Ti3Co4In in P4/mmm by r²SCAN → permittivity at 633 nm (ε1) 17, permittivity at 633 nm (ε2) 29
Y2PtAu in Amm2 by r²SCAN → permittivity at 633 nm (ε1) -5.8, permittivity at 633 nm (ε2) 10
AgCuO2 in C2/m by r²SCAN → permittivity at 633 nm (ε1) 1.7, permittivity at 633 nm (ε2) 8.1
Ag9In2Sn in P4/mmm by r²SCAN → permittivity at 633 nm (ε1) -20, permittivity at 633 nm (ε2) 6.2
SrPd9Ge2 in I41/amd by r²SCAN → permittivity at 633 nm (ε1) -5.6, permittivity at 633 nm (ε2) 21
SrCa2Pt9 in R-3m by r²SCAN → permittivity at 633 nm (ε1) -9.6, permittivity at 633 nm (ε2) 24
La2MgAg4Sn3 in P-4m2 by r²SCAN → permittivity at 633 nm (ε1) 1.7, permittivity at 633 nm (ε2) 18
Zr4AuInN2 in P-6m2 by r²SCAN → permittivity at 633 nm (ε1) -3.5, permittivity at 633 nm (ε2) 19
CaRh6Sb3As in P-6m2 by r²SCAN → permittivity at 633 nm (ε1) 7.1, permittivity at 633 nm (ε2) 20
AgMgTe2 in Amm2 by r2SCAN+rVV10 → permittivity at 633 nm (ε1) 0.84, permittivity at 633 nm (ε2) 2.6
La3Mg2Ni4 in C2/m by r²SCAN → permittivity at 633 nm (ε1) -3.7, permittivity at 633 nm (ε2) 19
Ba5GeSi2 in I4/mcm by r²SCAN → permittivity at 633 nm (ε1) 5.3, permittivity at 633 nm (ε2) 15
Mg3ZrPt4 in Pmma by r²SCAN → permittivity at 633 nm (ε1) -4.5, permittivity at 633 nm (ε2) 20
Ca2Ni2Sn in Immm by r²SCAN → permittivity at 633 nm (ε1) -4.3, permittivity at 633 nm (ε2) 13
Ca2SnBi2 in P63/mmc by r2SCAN+rVV10 → permittivity at 633 nm (ε1) -3.8, permittivity at 633 nm (ε2) 17
Y4PtZn2Al in R-3m by r²SCAN → permittivity at 633 nm (ε1) 0.79, permittivity at 633 nm (ε2) 16
TiF in P3m1 by r2SCAN+U+rVV10 → permittivity at 633 nm (ε1) 3.5, permittivity at 633 nm (ε2) 11
Fe2AlGe in Pm-3m by r²SCAN → permittivity at 633 nm (ε1) 1.1, permittivity at 633 nm (ε2) 21
CaPtGe in Pnma by r²SCAN → permittivity at 633 nm (ε1) -4.0, permittivity at 633 nm (ε2) 10
LaNiRhIn in Pmma by r²SCAN → permittivity at 633 nm (ε1) -4.1, permittivity at 633 nm (ε2) 16
Sc4InC2S in P-6m2 by r²SCAN → permittivity at 633 nm (ε1) 6.1, permittivity at 633 nm (ε2) 11
NbNi2P2 in P-3m1 by r²SCAN → permittivity at 633 nm (ε1) 1.4, permittivity at 633 nm (ε2) 24
HfTi3Al3 in P63/m by r²SCAN → permittivity at 633 nm (ε1) 2.3, permittivity at 633 nm (ε2) 24
Ta3B2 in P4/mbm by r²SCAN → permittivity at 633 nm (ε1) 4.4, permittivity at 633 nm (ε2) 22
Ta5Mo4Co in P4/mmm by r²SCAN → permittivity at 633 nm (ε1) -0.64, permittivity at 633 nm (ε2) 21
CaIrInGa in Cmc21 by r²SCAN → permittivity at 633 nm (ε1) -5.9, permittivity at 633 nm (ε2) 11
Y2ON in C2/c by r²SCAN → permittivity at 633 nm (ε1) -5.1, permittivity at 633 nm (ε2) 0.87
W2Ga3Al4 in C2/m by r²SCAN → permittivity at 633 nm (ε1) 15, permittivity at 633 nm (ε2) 20
RhPt5Sn2 in Pbam by r²SCAN → permittivity at 633 nm (ε1) 5.8, permittivity at 633 nm (ε2) 46
Nd6Pd13Zn4 in Im-3m by r²SCAN → permittivity at 633 nm (ε1) -3.8, permittivity at 633 nm (ε2) 17
TiMnAl6 in P4/mmm by r²SCAN → permittivity at 633 nm (ε1) 18, permittivity at 633 nm (ε2) 31
La2Pt3InSi4 in P-4m2 by r²SCAN → permittivity at 633 nm (ε1) 4.1, permittivity at 633 nm (ε2) 15